DFT results

At the r2SCAN+rVV10 level, Hf5NiSb3 in P6_3/mcm, no. 193 shows a density of 12.32 g/cm³, an energy above competing phases of -2 meV/atom, a cohesive energy of 5.82 eV/atom and a states at Fermi level of 0.60 per eV per atom. At the r2SCAN+rVV10 level, NaB7C2 in P4/mmm, no. 123 shows a density of 2.09 g/cm³, an energy above competing phases of 144 meV/atom and a cohesive energy of 6.10 eV/atom. According to DFT (r2SCAN), HfCoNi2Be2 in Cmmm has a density of 9.25 g/cm³, a cohesive energy of 5.06 eV/atom and a states at Fermi level of 0.333 per eV per atom. According to DFT (r2SCAN), Ti2Ta5V2Ge3C6 in P-6m2 has a density of 10.32 g/cm³, an energy above competing phases of 26 meV/atom, a cohesive energy of 7.10 eV/atom and a states at Fermi level of 0.42 per eV per atom. According to r2SCAN+rVV10, Y2CTe in P6_3/mmc, no. 194 has a density of 5.93 g/cm³, an energy above competing phases of -39 meV/atom, a cohesive energy of 5.84 eV/atom and a states at Fermi level of 0.10 per eV per atom. At the DFT (r2SCAN) level, Ti9Re7Ni2 in P-31m, no. 162 shows a density of 11.66 g/cm³, an energy above competing phases of 27 meV/atom, a cohesive energy of 6.24 eV/atom and a states at Fermi level of 0.59 per eV per atom. According to DFT (r2SCAN), MgVO2 in R-3m, no. 166 has a density of 4.67 g/cm³, an energy above competing phases of 17 meV/atom and a cohesive energy of 5.62 eV/atom. At the DFT (PBEsol) level, ScTi3V4Mo4B8C4 in Amm2, no. 38 shows a density of 6.31 g/cm³, an energy above competing phases of 28 meV/atom and a states at Fermi level of 0.49 per eV per atom. According to r2SCAN+rVV10, TaTe in Pnma, no. 62 (no spin) has a density of 11.79 g/cm³, a cohesive energy of 5.54 eV/atom and a states at Fermi level of 0.30 per eV per atom. At the DFT (r2SCAN) level, YGa3 in Pm-3m, no. 221 shows a density of 6.46 g/cm³, an energy above competing phases of 53 meV/atom, a cohesive energy of 3.70 eV/atom and a states at Fermi level of 0.43 per eV per atom. According to DFT (r2SCAN), Nb6AuIn in Pm-3, no. 200 has a density of 9.93 g/cm³, an energy above competing phases of 34 meV/atom, a cohesive energy of 5.63 eV/atom and a states at Fermi level of 1.50 per eV per atom. According to rev-vdW-DF2, LiB13C2 in Imma, no. 74 has a density of 2.31 g/cm³ and an energy above competing phases of -13 meV/atom. According to DFT (r2SCAN), CaPdO3 in Pnma has a density of 5.65 g/cm³, an energy above competing phases of 41 meV/atom and a cohesive energy of 4.59 eV/atom. According to DFT (r2SCAN), Tl3Sr2YO8 in Pmc2_1, no. 26 has a density of 8.18 g/cm³, an energy above competing phases of 6 meV/atom and a cohesive energy of 4.64 eV/atom. At the DFT (PBEsol) level, Ti8VReOs2B12 in Pmmm, no. 47 shows a density of 7.97 g/cm³, an energy above competing phases of 25 meV/atom and a states at Fermi level of 0.21 per eV per atom. According to DFT (r2SCAN), Ta3Mn3N in I4_1md, no. 109 has a density of 12.50 g/cm³, an energy above competing phases of -24 meV/atom, a cohesive energy of 5.98 eV/atom and a states at Fermi level of 0.41 per eV per atom. According to r2SCAN+rVV10, WTe3O12 in R-3c, no. 167 has a density of 6.81 g/cm³, an energy above competing phases of 9 meV/atom and a cohesive energy of 4.47 eV/atom. According to DFT (r2SCAN), MnFe4CoRh2 in P4/nmm has a density of 8.89 g/cm³, an energy above competing phases of 27 meV/atom, a cohesive energy of 4.91 eV/atom and a states at Fermi level of 0.49 per eV per atom. According to DFT (r2SCAN), Sb2O3 in R-3c, no. 167 has a density of 4.33 g/cm³, an energy above competing phases of 98 meV/atom and a cohesive energy of 4.03 eV/atom. As measured, Sb2O3 (phase not stated) has a density of 5.67 g/cm³ (printed as specific gravity) and a cohesive energy of 4.0547 eV per atom (0 K). According to DFT (r2SCAN), Hf2Ta4N3 in P42/mnm has a density of 14.74 g/cm³, an energy above competing phases of 183 meV/atom, a cohesive energy of 7.56 eV/atom and a states at Fermi level of 0.66 per eV per atom. According to DFT (r2SCAN), alpha-PbO2-type SnO2 in Pbcn has a density of 7.03 g/cm³, an energy above competing phases of 17 meV/atom and a cohesive energy of 4.83 eV/atom. Measurements on SnO2 (P42/mnm) find a cohesive energy of 4.76 eV per atom (heats of formation). Measurements on SnO2 (cassiterite, P42/mnm) find a density of 7 g/cm³ (synthetic). At the vdW-DF-cx level, Mg2ZrN2 in P-3m1, no. 164 shows a density of 4.09 g/cm³, an energy above competing phases of 76 meV/atom and a states at Fermi level of 0.25 per eV per atom. At the DFT (r2SCAN) level, MoAl3 in Immm, no. 71 shows a density of 4.91 g/cm³, an energy above competing phases of 44 meV/atom, a cohesive energy of 4.41 eV/atom and a states at Fermi level of 0.33 per eV per atom. According to DFT (r2SCAN), Y2IrTaO7 in Imma, no. 74 has a density of 8.16 g/cm³, an energy above competing phases of 93 meV/atom and a cohesive energy of 6.86 eV/atom.